Simulation summary

| compound | symmetry | case | functional | result |
|---|---|---|---|---|
| AuPt<sub>2</sub>YbB | P4mm, tetragonal | - | r²SCAN | ρ<sub>calc</sub> 15.84 g cm⁻³; decomposition energy ΔE<sub>d</sub> (compound minus competing phases) 47 meV/atom; cohesive energy per atom 5.35 eV per atom; electronic density of states at the Fermi level N(E<sub>F</sub>) 0.80 per eV per atom |
| ZB GaAs | - | carriers: electrons | PBEsol, with the gap widened to HSE06's | ε<sub>∞</sub> (scissor-corrected to the HSE06 gap) 11.3; static dielectric constant with the band gap corrected to the HSE06 value 13.3 |